Crystal	Space group	Functional	Volume [Å³/atom]
Ni5Cu3	Cmmm	r²SCAN	11
Ca3Pt2Au	P4/mmm	r²SCAN	22
Ta8W2Ru	C2/m	r²SCAN	17
Sc7C2Sb3	Cmmm	r²SCAN	19
CaSn(PO4)2	C2/c	r²SCAN	13
Cs2Bi2Al2O7	P-3m1	r²SCAN	20
BaCu2(TeO3)2Cl2	P21	r²SCAN+U	18
CuNi3O4	Cmmm	r²SCAN+U	9